{"compound": "aqueous GaCl2(H2O)-NH2 + HF reaction (Ga–N cleavage, GaN cluster model)", "system": "3 additional explicit waters, etchant concentration 1 mol/L, via initial coordination of the entering group to the metal", "method": "ωB97M-V/C-PCM//B3LYP-D4", "remark": "this method missed its lab check; the metal has fewer neighbors than in many solids, so may react far more easily than its film; the metal may hold too few waters; ωB97M-V's barriers on metals are below measured ones", "Gibbs energy barrier at 25 °C (largest rise from the reactants or any minimum reached first) [kJ/mol]": 47.6, "log10 of the Eyring rate per bond in s⁻¹ (25 °C, 1 mol/L of etchant)": 4.5}
{"compound": "aqueous cleavage of the Si-Si bond of SiH(OSiH3)(SiH3)-SiH3 (a cluster model of silicon's native oxide) by acid hydrolysis with H3O⁺", "system": "with 3 extra water molecules treated explicitly, 1 mol L⁻¹ etchant, direct pathway involving no adduct", "method": "ωB97M-V/SMD//B3LYP-D4", "remark": "this method missed its lab check; probably too high, as the hydronium must stay beside the bond", "Gibbs energy barrier at 25 °C (largest rise from the reactants or any minimum reached first) [kJ/mol]": 163.1, "log10 of the Eyring rate per bond in s⁻¹ (25 °C, 1 mol/L of etchant)": -15.8, "log10 of the second-order Eyring rate constant per bond in L mol⁻¹ s⁻¹ (25 °C, dilute limit)": -15.8}
{"compound": "aqueous WO2(OH)-OWO2OH + H3PO4 reaction (W–O cleavage, WO3 cluster model)", "system": "2 additional explicit waters, etchant concentration 1 mol L⁻¹, via initial coordination of the entering ligand to the metal, not the lowest route located", "method": "r²SCAN-D4/SMD//B3LYP-D4", "remark": "this method missed its lab check; rough, as a constrained structure stands in for a saddle; the metal has fewer neighbors than in many solids, so may react far more easily than its film; the metal may hold too few waters; ωB97M-V's barriers on metals are below measured ones; forms with a further bridge, which can be much lower, were left out", "Gibbs energy barrier at 25 °C (largest rise from the reactants or any minimum reached first) [kJ/mol]": 42.2}
{"compound": "the aqueous cleavage of the Si-N bond of Si(OH)3-NHSiH3 (a cluster model of silicon nitride) by water", "system": "4 further explicit waters, in pure water, associative path", "method": "ωB97M-V/SMD//B3LYP-D4", "remark": "this method missed its lab check; ωB97M-V's Si-N barriers are far below those from measured etch rates", "Gibbs energy barrier at 25 °C (largest rise from the reactants or any minimum reached first) [kJ/mol]": 87.9, "log10 of the Eyring rate per bond in s⁻¹ (25 °C, in pure water)": -2.6}
{"compound": "aqueous reaction SiF3-N(SiH3)2 + HF2⁻ (Si–N scission, SiN_x cluster model)", "system": "associative alternative to the lowest reaction path identified, at 1 M etchant with 4 more explicit waters", "method": "ωB97M-V/C-PCM//B3LYP-D4", "remark": "this method missed its lab check; ωB97M-V's Si-N barriers are far below those from measured etch rates", "Gibbs energy barrier at 25 °C (largest rise from the reactants or any minimum reached first) [kJ/mol]": 32.7}
{"compound": "the aqueous oxidation of the Si-Si bond of SiH(SiH3)(OH)-SiH3 (a cluster model of silicon) by ClO⁻", "system": "3 further explicit waters, etchant at 1 mol/L, an alternative to the lowest path found, multistep oxidation", "method": "ωB97M-V/C-PCM//B3LYP-D4", "remark": "this method missed its lab check; only the oxidant's O transfer was searched, and its Cl transfer may be much faster", "Gibbs energy barrier at 25 °C (largest rise from the reactants or any minimum reached first) [kJ/mol]": 37.8}
{"compound": "the aqueous cleavage of the Ge-O bond of Ge(OH)3-OSiH3 (a cluster model of SiGe's oxide) by OH⁻", "system": "6 further explicit waters, etchant at 1 mol/L, an alternative to the lowest path found, associative path", "method": "LC-ωPBE-D3(BJ)/SMD//B3LYP-D4", "remark": "this method missed its lab check", "Gibbs energy barrier at 25 °C (largest rise from the reactants or any minimum reached first) [kJ/mol]": 36.2}
{"compound": "aqueous Si–N bond breaking in Si(NH2)(OH)2–N(SiH3)2 (model cluster for silicon nitride) by the HO2⁻ ion without breaking its O–O bond", "system": "3 additional explicit H₂O, etchant at 1 mol L⁻¹, associative reaction path", "method": "ωB97M-V/C-PCM//B3LYP-D4", "remark": "this method missed its lab check; ωB97M-V's Si-N barriers are far below those from measured etch rates", "Gibbs energy barrier at 25 °C (largest rise from the reactants or any minimum reached first) [kJ/mol]": 66.8, "log10 of the Eyring rate per bond in s⁻¹ (25 °C, 1 mol/L of etchant)": 1.1}
{"compound": "the aqueous cleavage of the Ge-O bond of Ge(OH)3-OGe(OH)3 (a cluster model of GeO2) by acid hydrolysis with H3O⁺", "system": "2 further explicit waters, etchant at 1 mol/L, an alternative to the lowest path found, associative path", "method": "ωB97M-V/SMD//B3LYP-D4", "remark": "this method missed its lab check; probably too high, as the hydronium must stay beside the bond", "Gibbs energy barrier at 25 °C (largest rise from the reactants or any minimum reached first) [kJ/mol]": 51.7}
{"compound": "aqueous Al-O scission with HF2⁻ as the etching species (AlF2(H2O)-OAl(OH)2(H2O) cluster for Al2O3)", "system": "3 additional explicit waters, etchant concentration 1 mol/L, via initial coordination of the entering group to the metal", "method": "LC-ωPBE-D3(BJ)/SMD//B3LYP-D4", "remark": "this method missed its lab check; the metal has fewer neighbors than in many solids, so may react far more easily than its film; the metal may hold too few waters; ωB97M-V's barriers on metals are below measured ones; forms with a further bridge, which can be much lower, were left out", "Gibbs energy barrier at 25 °C (largest rise from the reactants or any minimum reached first) [kJ/mol]": 37.1, "log10 of the Eyring rate per bond in s⁻¹ (25 °C, 1 mol/L of etchant)": 6.3}
{"compound": "aqueous cleavage of the Si-Ge bond of SiH-Ge at a corner of a ten-atom cage cut from silicon and capped with H, as on a (111) face, with Si elsewhere (a cluster model of SiGe) by HF", "system": "explicit solvation by 3 further H2O, 1 mol dm⁻³ etchant, direct mechanism involving no adduct, as an alternative to the lowest route found", "method": "LC-ωPBE-D3(BJ)/SMD//B3LYP-D4", "remark": "this method missed its lab check; ωB97M-V's barriers for Ge and SiGe are far above those from measured etch rates", "Gibbs energy barrier at 25 °C (largest rise from the reactants or any minimum reached first) [kJ/mol]": 135.6}
{"compound": "the aqueous cleavage of the Al-As bond of Al(OH)2(H2O)-AsH2 (a cluster model of AlAs) by HF", "system": "3 further explicit waters, etchant at 1 mol/L, an alternative to the lowest path found, direct path with no adduct", "method": "r²SCAN-D4/SMD//B3LYP-D4", "remark": "this method missed its lab check; the metal has fewer neighbors than in many solids, so may react far more easily than its film; the metal may hold too few waters; ωB97M-V's barriers on metals are below measured ones", "Gibbs energy barrier at 25 °C (largest rise from the reactants or any minimum reached first) [kJ/mol]": 37.7}
{"compound": "the aqueous cleavage of the Ge-O bond of GeF3-OSi(OH)3 (a cluster model of a silicate of Ge) by H3PO4", "system": "3 further explicit waters, etchant at 1 mol/L, an alternative to the lowest path found, associative path", "method": "LC-ωPBE-D3(BJ)/SMD//B3LYP-D4", "remark": "this method missed its lab check; rough, as a constrained structure stands in for a saddle", "Gibbs energy barrier at 25 °C (largest rise from the reactants or any minimum reached first) [kJ/mol]": 55.0}
{"compound": "aqueous Si-O scission with HF2⁻ as the etching species (Si(OSiH3)F2-OSiH3 cluster for SiO2)", "system": "2 additional explicit H₂O, etchant at 1 mol L⁻¹, associative reaction path", "method": "r²SCAN-D4/SMD//B3LYP-D4", "remark": "this method missed its lab check", "Gibbs energy barrier at 25 °C (largest rise from the reactants or any minimum reached first) [kJ/mol]": 21.3, "log10 of the Eyring rate per bond in s⁻¹ (25 °C, 1 mol/L of etchant)": 9.1}
{"compound": "anionic OH⁻ cleavage of the Si–O bond in Si(CH3)2–O of the cyclic organosilicate low-k model Si(CH3)2O(SiH2O), aqueous", "system": "with 3 extra water molecules treated explicitly, 1 mol L⁻¹ etchant, direct pathway involving no adduct", "method": "PBE0-D3(BJ)/SMD//B3LYP-D4", "remark": "this method missed its lab check", "Gibbs energy barrier at 25 °C (largest rise from the reactants or any minimum reached first) [kJ/mol]": 40.1, "log10 of the Eyring rate per bond in s⁻¹ (25 °C, 1 mol/L of etchant)": 5.8}
{"compound": "aqueous cleavage of the Si-H bond of Si-H at a corner of a ten-atom cage cut from silicon and capped with H, as on a (111) face (a cluster model of silicon) by HF with H3O⁺", "system": "with 3 extra waters treated explicitly, 1 mol L⁻¹ preassembled etchant, direct pathway involving no adduct", "method": "LC-ωPBE-D3(BJ)/SMD//B3LYP-D4", "remark": "this method missed its lab check", "Gibbs energy barrier at 25 °C (largest rise from the reactants or any minimum reached first) [kJ/mol]": 152.0, "log10 of the Eyring rate per bond in s⁻¹ (25 °C, 1 mol/L of preassociated etchant)": -13.8}